F₆GeSr (R3̄m); PET-MAD-S 1.6 (machine-learned potential); formation enthalpy -3.35 eV/atom
lanthanum nickel rhodium germanide (La₂Ni₃RhGe₄) (C222), As replacing Ge (site 1 of 3), 1-in-12 replacement; r²SCAN; density of states within about 0.4 eV of the Fermi energy 0.594 states/eV per atom
Ba₂S₄Si (Ama2); SCAN; calculated bandgap energy 3.47 eV
W₃Al₈ intermetallic, (100) film, approximately 13 Å in thickness, {320}-oriented in the parent tetragonal frame, titanium in place of the outermost aluminum; r²SCAN; density of states within about 0.2 eV of the Fermi energy 0.332 states/eV per atom
Y₂Pt₂Sn intermetallic (P4/mbm), (100) slab, d_slab = 7.6 Å; N12; work function Φ 3.09 eV
Au₃In₄Sn₂ intermetallic (I4̄m2); r²SCAN; formation enthalpy -0.24 eV/atom
zirconium titanium boride (ZrTiB₄) (P6/mmm), (112̄0) slab, d_slab = 9.3 Å; r²SCAN; density of states within about 0.2 eV of the Fermi energy 0.433 states/eV per atom
FO₃PSr (P2₁/c); r²SCAN+D4; formation enthalpy -3.15 eV/atom
HfZrTa₄ intermetallic (F4̄3m); PBEsol; density of states within about 0.4 eV of the Fermi energy 1.746 states/eV per atom
Hf2Mo2C3 (C2/m), (110) surface, 9.0 Å film; PET-OMat-S (machine-learned potential); surface energy γ 2.49 J/m2
In₈S₇Se (Pm), P replacing S (site 1 of 7), 1-in-14 replacement; PBEsol (remark: doubtful: it relaxed to a cell whose proportions differ from the given one's by over 8%); calculated energy of the lowest unoccupied state relative to the highest occupied state 0.000 eV
W2Mo4C5Si (P3m1); HSE06; formation enthalpy -0.12 eV/atom
PtNi₂Al₃ intermetallic (Pmmm), Ga replacing Al (next to 6 Al, 6 Ni and 2 Pt), 1-in-12 replacement; r²SCAN; cell length a 2.942 Å; b lattice parameter 5.841 Å; cell parameter along the c axis 8.849 Å; ⟨d⟩ from the doped site to its 14 NNs 2.707 Å; relative change in volume per atom 0.141 %
Nb₄RhPt₃ intermetallic (P4/mmm), (110) slab, d_slab = 9.9 Å; PBEsol; surface energy γ 2.70 J/m2
Ag₄Cu intermetallic (C2/c), (001) slab, d_slab = 9.2 Å; MS-PBEl; density of states within about 0.2 eV of the Fermi energy 0.309 states/eV per atom
CaNiN (P42/mmc), P substituting for N, 1 in 8; PBEsol; substitution energy 1.70 eV